{"compound": "Si(100)-(2×1), with one NH2 and one H on each dimer, and every NH2 on the same side of the row", "system": "Si atom (bonded to 2 H and 2 I, and to N of the surface) of intact adsorbed SiH2I2, coverage 0.85 per nm²", "method": "HSE06 ΔSCF on r²SCAN+rVV10 geometries", "remark": "its lab check passed, but had no case like this; at best metastable, as a reacted form is lower", "EB(Si 2p3/2) (adsorbate-free surface E_vac = 0, calibrated to one experimental line) [eV]": 105.60, "XPS chemical shift of Si 2p3/2 from the substrate component [eV]": 2.25}